DFT results

When KAgF2 (P63/mmc) (-1.5% biaxial strain in the (11-20) plane) is calculated with DFT-r2SCAN, the energy relative to the unstrained cell is 1.331 meV/atom and the mean in-plane stress, positive in tension is -0.862 GPa.
When CdZn4S3Te2 (R3m) (+1.5% biaxial strain in the (11-20) plane) is calculated with DFT-PBEsol, the energy relative to the unstrained cell is 3.546 meV/atom and the mean in-plane stress, positive in tension is 1.596 GPa.
When NiFe2Mn (I4/mmm) ((001) biaxial strain, ε = +2%) is calculated with MEAM (force field), the energy relative to the unstrained cell is 3.041 meV/atom and the mean in-plane stress, positive in tension is 1.786 GPa.
When wurtzite MgSe ((0001) biaxial strain, ε = -1%) is calculated with DFT-PBEsol, the energy relative to the unstrained cell is 1.208 meV/atom and the mean in-plane stress, positive in tension is -0.748 GPa.